{"formula": "orthorhombic ordered Hg0.5Zn0.5S", "sg": "Pmc21", "case": "T/K = 300", "xc": "r2SCAN meta-GGA", "median free path (heat carriers) [nm]": 11, "median speed (heat carriers) [km/s]": 1.7, "median lifetime (heat carriers) [ps]": 7.4}
{"formula": "cubic BaSrCaSeO6", "sg": "F-43m", "case": "T/K = 300", "xc": "r2SCAN meta-GGA", "median free path (heat carriers) [nm]": 3.1, "median speed (heat carriers) [km/s]": 2.4, "median lifetime (heat carriers) [ps]": 1.6}
{"formula": "monoclinic ordered YAgSe0.5S1.5", "sg": "Cm", "case": "T/K = 300", "xc": "r2SCAN meta-GGA", "median free path (heat carriers) [nm]": 21, "median speed (heat carriers) [km/s]": 2.0, "median lifetime (heat carriers) [ps]": 9.6}
{"formula": "tetragonal AlPS4", "sg": "P-42c", "case": "T/K = 300", "xc": "r2SCAN+rVV10", "median free path (heat carriers) [nm]": 14, "median speed (heat carriers) [km/s]": 3.9, "median lifetime (heat carriers) [ps]": 3.1}
{"formula": "CaZrGeO5", "sg": "P-1", "case": "at 600 K", "xc": "r2SCAN meta-GGA", "median free path (heat carriers) [nm]": 2.0, "median speed (heat carriers) [km/s]": 3.3, "median lifetime (heat carriers) [ps]": 0.74}
{"formula": "Al2S3", "sg": "Cc", "case": "at 300 K", "xc": "r2SCAN meta-GGA", "median free path (heat carriers) [nm]": 80, "median speed (heat carriers) [km/s]": 2.9, "median lifetime (heat carriers) [ps]": 24}
{"formula": "rhombohedral CrBr3", "case": "T/K = 300", "xc": "r2SCAN+U+rVV10", "median free path (heat carriers) [nm]": 26, "median speed (heat carriers) [km/s]": 1.8, "median lifetime (heat carriers) [ps]": 13}
{"formula": "monoclinic La2O(CN2)2", "sg": "C2/c", "case": "T/K = 600", "xc": "r2SCAN meta-GGA", "median free path (heat carriers) [nm]": 14, "median speed (heat carriers) [km/s]": 2.6, "median lifetime (heat carriers) [ps]": 4.8}
{"formula": "orthorhombic Ca3BiO3Cl3", "sg": "Pnma", "case": "T/K = 300", "xc": "r2SCAN meta-GGA", "median free path (heat carriers) [nm]": 1.6, "median speed (heat carriers) [km/s]": 1.5, "median lifetime (heat carriers) [ps]": 1.2}
{"formula": "6H-CdI2", "sg": "P-3m1", "case": "T/K = 300", "xc": "r2SCAN+rVV10", "median free path (heat carriers) [nm]": 11, "median speed (heat carriers) [km/s]": 1.3, "median lifetime (heat carriers) [ps]": 6.7}
{"formula": "triclinic Y3AuS6", "sg": "P-1", "case": "T/K = 300", "xc": "r2SCAN meta-GGA", "median free path (heat carriers) [nm]": 52, "median speed (heat carriers) [km/s]": 2.3, "median lifetime (heat carriers) [ps]": 19}
{"formula": "cubic Sr6ZrO8", "sg": "Fm-3m", "case": "T/K = 300", "xc": "r2SCAN meta-GGA", "median free path (heat carriers) [nm]": 49, "median speed (heat carriers) [km/s]": 3.3, "median lifetime (heat carriers) [ps]": 15}
{"formula": "33R-SiC", "case": "T/K = 300", "xc": "r2SCAN meta-GGA", "median free path (heat carriers) [nm]": 520, "median speed (heat carriers) [km/s]": 7.0, "median lifetime (heat carriers) [ps]": 64}
{"formula": "tetragonal SrAu2O4", "sg": "I41/a", "case": "T/K = 600", "xc": "r2SCAN meta-GGA", "median free path (heat carriers) [nm]": 37, "median speed (heat carriers) [km/s]": 2.3, "median lifetime (heat carriers) [ps]": 14}
{"formula": "tetragonal Zr2Ni2GaBi", "sg": "I-42d", "case": "T/K = 600", "xc": "r2SCAN meta-GGA", "median free path (heat carriers) [nm]": 27, "median speed (heat carriers) [km/s]": 2.7, "median lifetime (heat carriers) [ps]": 9.2}
{"formula": "double perovskite Ba2MgWO6", "sg": "Fm-3m", "case": "at 600 K", "xc": "r2SCAN meta-GGA", "median free path (heat carriers) [nm]": 16, "median speed (heat carriers) [km/s]": 3.0, "median lifetime (heat carriers) [ps]": 6.1}